Simulation summary

The (11-20) surface of HgZn2S3 [P3m1] (3.9 Å film) was studied in PET-OMat-S+D3(BJ) (machine-learned potential), where its E_surf equals 0.43 J/m2.

Within PET-OMat-S (machine-learned potential), BaSrNiPtPb6 [#38] is found to have a speed of sound (shear waves, polycrystal) of 1.163 km/s and a Debye characteristic temperature from elastic data of 126.2 K.

NiSn (10-11) [#191] (film thickness 11.4 Å) was studied in r²SCAN+rVV10, where its E_surf equals 1.44 J/m2.

Within DFT (PBEsol), Cs2AuMnBr6 [#139] is found to have an electron effective mass of 0.20 m₀.

A neutral Fe vacancy in FeAl2 [Fd-3m] (24-atom cell) was studied in r2SCAN meta-GGA, where its density of states within about 0.4 eV of the Fermi energy equals 0.473 states/eV per atom, its degree of spin polarisation around E_F equals -48.15 %, its net magnetic moment of the simulation cell (spin only) equals 8.927 Bohr magnetons and its max. atomic spin moment m_s equals 2.193 Bohr magnetons.

Ti4Pt3 [#148] was studied in r²SCAN+SOC, where its density of states within about 0.4 eV of the Fermi energy equals 0.927 states/eV per atom.

Within mBEEF, BaAg2VSe4 [I222] is found to have a density of states within about 0.4 eV of the Fermi energy of 0.290 states/eV per atom, a degree of spin polarisation around E_F of 74.95 % and a max. atomic spin moment m_s of 1.520 Bohr magnetons.

Within HSE06 hybrid DFT, Al3Ga2N3As2 [C2] is found to have an average nearest-neighbor distance around Ga (CN = 2) of 2.022 Å and an average nearest-neighbor distance around Al (CN = 2) of 1.922 Å.

W substituting for Ca in CaY2Al9 [R-3m] (1 in 4) was studied in HSE06 hybrid DFT, where its density of states within about 0.4 eV of the Fermi energy equals 0.390 states/eV per atom.

ordered Cd0.2Hg0.8Se0.8Te0.2 [#119] was studied in DFT (PBEsol), where its volume per atom equals 29.8 Å³/atom.

LiMoOsAl [#216] was studied in HSE06 hybrid DFT, where its calculated VBM–CBM gap equals 0.00 eV.

Mn2Fe3Al4 (10-10) [#164] (film thickness 14.1 Å) was studied in DFT-LDA, where its density of states within about 0.2 eV of the Fermi energy equals 1.008 states/eV per atom, its degree of spin polarisation around E_F equals -15.93 % and its max. atomic spin moment m_s equals 3.136 Bohr magnetons.

Within DFT (PBEsol), Ag3In [#59] is found to have a density of states within about 0.2 eV of the Fermi energy of 0.306 states/eV per atom.

Within DFT (PBEsol), V substituting for P (site 1 of 5) in BeP2 [C2/c] (1 in 16) is found to have an energy of substitution of 3.76 eV.

A neutral zinc-on-hafnium antisite defect (ZnHf) in MgZnHfO4 [#74] (supercell size: 28 atoms) was studied in r2SCAN meta-GGA, where its mean radial displacement of the defect's first coordination shell (positive outward) equals -0.011 Å and its maximum host-atom displacement Δr_max equals 0.071 Å.

Silicon substituting for phosphorus (SiP) (next to 4 Al) in In2Al5P3As4 [#160] (sublattice concentration 1/9) was studied in HSE12, where its calculated largest energy gap near the Fermi level equals 1.584 eV, its calculated gap between the highest occupied and lowest unoccupied levels equals 0.303 eV and its max. atomic spin moment m_s equals 0.226 Bohr magnetons.